Q: What does r2SCAN give for La2In3Sn3 in No. 99?
A: The modulus of rigidity (G) is 21 GPa and the E-modulus is 56 GPa.

Task: estimate the r2SCAN result for InGaSnO5 in P2/m.
Answer: volumetric mass density 6.20 g/cm³, energy relative to the most stable decomposition products 15 meV per atom and crystal binding energy relative to isolated atoms 4.76 eV/atom

Q: What does r²SCAN+rVV10 give for In2TeSe4 in No. 12?
A: The net magnetic moment μ is 0.00 μB per atom.

Task: estimate the r²SCAN+rVV10 result for Lu3ZrO in No. 221.
Answer: formation enthalpy -1.18 eV/atom